Computed values

monoclinic ZrO₂ [P2₁/c], Mo-on-Zr substitution, charge +1, spin 1/2, about C1 symmetry, nucleus: Zr with 7 O at 2.05 to 2.27 Å, 3.43 Å from the atom with the most spin; HSE06 (remark: hardly checked against measurements for such a metal; the isotropic part is numerically unsure by about 3 MHz; the isotropic part lacks core polarization); isotropic ⁹¹Zr hyperfine coupling a -15.7 MHz